- Mn4Pd8MgGaBi2 (C2/m, #12): HISS volume per atom 16.7 A^3/atom